formula, symmetry, case, functional, remark, result
SnGeO4, P2/c, "-3.6% biaxial strain in the (100) plane, other dimensions held", DFT (r2SCAN), -, average nearest-neighbour interatomic distance 1.856 Å; shortest center-to-vertex distance in the O coordination polyhedron 1.808 Å; longest O–X distance (X = first-shell neighbor) 2.086 Å
Ti2CaBaO6, Pmm2, using the BaSrTi2O6 cell parameters, DFT (PBEsol), -, average nearest-neighbour interatomic distance 2.027 Å; average nearest-neighbor distance at the 12-coordinate Ca site 2.787 Å
SnZrS4, -, two-dimensional (2D) nanosheet, DFT (PBE), -, average nearest-neighbour interatomic distance 2.571 Å; thickness between the outermost atoms 2.931 Å; lattice parameter along the a axis 3.678 Å; cell parameter along the b axis 6.477 Å; average nearest-neighbor distance at the 6-coordinate Zr site 2.590 Å
Nb2CaBaO6, P4/mmm, using the SrCaNb2O6 cell parameters, DFT (PBEsol), -, average nearest-neighbour interatomic distance 2.151 Å; average nearest-neighbor distance at the 12-coordinate Ba site 2.867 Å
ordered Sn0.125Si0.875, Amm2, using the GeSi7 cell parameters, DFT (r2SCAN), -, average nearest-neighbour interatomic distance 2.333 Å; average nearest-neighbor distance at the 4-coordinate Sn site 2.472 Å
ordered W0.75Mo0.25O3, Cmmm, [001]–[100] shear strain: +2.25%, DFT-LDA, -, average nearest-neighbour interatomic distance 1.891 Å; shortest center-to-vertex distance in the W coordination polyhedron 1.892 Å; longest W–X distance (X = first-shell neighbor) 1.901 Å
Ga2Fe3Nb3C2, P-4m2, using the Cr3Fe3Ga2C2 cell parameters, DFT (PBE), -, average nearest-neighbour interatomic distance 2.038 Å; average nearest-neighbor distance at the 2-coordinate Nb site 1.948 Å
TlGaSSe, P-6m2, "+3% uniaxial strain along [11-20], other dimensions held", rVV10, -, average nearest-neighbour interatomic distance 2.595 Å; shortest center-to-vertex distance in the Ga coordination polyhedron 2.457 Å; longest Ga–X distance (X = first-shell neighbor) 2.506 Å
Al2InP3, Imm2, using the InAl2As3 cell parameters, DFT (PBE), -, average nearest-neighbour interatomic distance 2.500 Å; average nearest-neighbor distance at the 4-coordinate P site 2.545 Å
ordered Hf0.5Zr0.5N, Pmmn, "biaxially strained by +2% in the (001) plane, cell otherwise fixed", DFT (r2SCAN), -, average nearest-neighbour interatomic distance 2.273 Å; shortest center-to-vertex distance in the Hf coordination polyhedron 2.258 Å; longest Hf–X distance (X = first-shell neighbor) 2.296 Å
ordered W0.5Mo0.5Se2, -, "two-dimensional (2D) nanosheet, -0.8% in-plane biaxial strain", DFT (PBE), -, average nearest-neighbour interatomic distance 2.538 Å; thickness between the outermost atoms 3.368 Å; shortest center-to-vertex distance in the Mo coordination polyhedron 2.537 Å; longest Mo–X distance (X = first-shell neighbor) 2.541 Å
Zn3SSe2, P3m1, "uniaxial ε_[1-100] = +1%, ε_⊥ = 0", DFT (PBEsol), -, average nearest-neighbour interatomic distance 2.385 Å; shortest center-to-vertex distance in the Zn coordination polyhedron 2.326 Å; longest Zn–X distance (X = first-shell neighbor) 2.449 Å
As2Sb2SeTe5, Pm, "biaxially strained by +1% in the (001) plane, cell otherwise fixed", PBE+D3(BJ), -, average nearest-neighbour interatomic distance 2.852 Å; shortest center-to-vertex distance in the As coordination polyhedron 2.566 Å; longest As–X distance (X = first-shell neighbor) 3.120 Å
FeTiTe4, P2/m, "biaxially strained by -3% in the (100) plane, cell otherwise fixed", rVV10, -, average nearest-neighbour interatomic distance 2.657 Å; shortest center-to-vertex distance in the Fe coordination polyhedron 2.617 Å; longest Fe–X distance (X = first-shell neighbor) 2.684 Å
Cd2Os2O7, Fd-3m, "-3% uniaxial strain along [111], other dimensions held", DFT (PBEsol), -, average nearest-neighbour interatomic distance 1.985 Å; shortest center-to-vertex distance in the Cd coordination polyhedron 2.158 Å; longest Cd–X distance (X = first-shell neighbor) 2.192 Å
VHfCN, R3m, on the lattice of TiHfCN, DFT (PBE), -, average nearest-neighbour interatomic distance 2.196 Å; average nearest-neighbor distance at the 6-coordinate V site 2.187 Å
Al3Rh2Ir, C2/m, "biaxially strained by -3.6% in the (001) plane, cell otherwise fixed", DFT (PBEsol), -, average nearest-neighbour interatomic distance 2.487 Å; shortest center-to-vertex distance in the Rh coordination polyhedron 2.487 Å; longest Rh–X distance (X = first-shell neighbor) 2.555 Å
PbCdMg2, F-43m, using the Li2CdPb cell parameters, DFT (r2SCAN), -, average nearest-neighbour interatomic distance 2.991 Å; average nearest-neighbor distance at the 8-coordinate Mg site 2.991 Å
GeBiSbTe4, -, "two-dimensional (2D) nanosheet, +2% in-plane uniaxial strain perpendicular to the shortest lattice vector", DFT (PBE), -, average nearest-neighbour interatomic distance 3.007 Å; thickness between the outermost atoms 11.15 Å; shortest center-to-vertex distance in the Te coordination polyhedron 2.845 Å; longest Te–X distance (X = first-shell neighbor) 3.328 Å; lateral strain ε_lat (in-plane) -0.466 %
GaS, -, sheet, DFT (PBEsol), doubtful, average nearest-neighbour interatomic distance 2.348 Å
Zn4LaCe, Imm2, "biaxially strained by +1.5% in the (001) plane, cell otherwise fixed", DFT (PBEsol), -, average nearest-neighbour interatomic distance 2.752 Å; shortest center-to-vertex distance in the La coordination polyhedron 3.118 Å; longest La–X distance (X = first-shell neighbor) 3.851 Å
MoVSe2Te2, -, two-dimensional (2D) nanosheet, DFT (PBE), -, average nearest-neighbour interatomic distance 2.578 Å; thickness between the outermost atoms 3.753 Å; lattice parameter along the a axis 3.405 Å; cell parameter along the b axis 5.983 Å; average nearest-neighbor distance at the 6-coordinate V site 2.609 Å
tetragonal BaTiO3, P4mm, "-3.6% biaxial strain in the (001) plane, other dimensions held", DFT (PBE), -, average nearest-neighbour interatomic distance 2.053 Å; shortest center-to-vertex distance in the O coordination polyhedron 1.828 Å; longest O–X distance (X = first-shell neighbor) 1.938 Å
orthorhombic La-123, -, "biaxially strained by +3% in the (001) plane, cell otherwise fixed", DFT (PBE), -, average nearest-neighbour interatomic distance 2.177 Å; shortest center-to-vertex distance in the Cu coordination polyhedron 1.875 Å; longest Cu–X distance (X = first-shell neighbor) 2.235 Å
Sn5Sb, Cm, [010]–[100] shear strain: +1.12%, DFT (PBE), -, average nearest-neighbour interatomic distance 3.076 Å; shortest center-to-vertex distance in the Sn coordination polyhedron 3.062 Å; longest Sn–X distance (X = first-shell neighbor) 3.248 Å
PtMoS4, -, two-dimensional (2D) nanosheet, DFT (PBEsol), -, average nearest-neighbour interatomic distance 2.391 Å; thickness between the outermost atoms 2.692 Å; lattice parameter along the a axis 3.372 Å; cell parameter along the b axis 6.154 Å; average nearest-neighbor distance at the 6-coordinate Mo site 2.412 Å
2H-tungsten ditelluride, -, -, rVV10, -, average nearest-neighbour interatomic distance 2.768 Å; lattice parameter along the a axis 3.597 Å; lattice parameter c 14.26 Å; average nearest-neighbor distance at the 3-coordinate Te site 2.768 Å
vanadium disulfide (VS2), -, "two-dimensional (2D) nanosheet, using the TaS2 cell parameters", DFT (PBEsol), -, average nearest-neighbour interatomic distance 2.390 Å; thickness between the outermost atoms 2.888 Å; average nearest-neighbor distance at the 6-coordinate V site 2.390 Å
Li8Se3O, Pm-3m, using the Li8S3O cell parameters, DFT (PBE), -, average nearest-neighbour interatomic distance 2.219 Å; average nearest-neighbor distance at the 8-coordinate Se site 2.442 Å
PbRuSr2O6, I4/m, using the Sr2RuSnO6 cell parameters, DFT (PBE), -, average nearest-neighbour interatomic distance 2.089 Å; average nearest-neighbor distance at the 6-coordinate Pb site 2.183 Å
α-manganese sulfate, -, "biaxially strained by +1.5% in the (100) plane, cell otherwise fixed", DFT (PBE), -, average nearest-neighbour interatomic distance 1.591 Å; shortest center-to-vertex distance in the S coordination polyhedron 1.476 Å; longest S–X distance (X = first-shell neighbor) 1.513 Å
NbLi6AsO8, P2, "uniaxial ε_[010] = +3%, ε_⊥ = 0", DFT (PBEsol), -, average nearest-neighbour interatomic distance 1.939 Å; shortest center-to-vertex distance in the Li coordination polyhedron 1.997 Å; longest Li–X distance (X = first-shell neighbor) 2.556 Å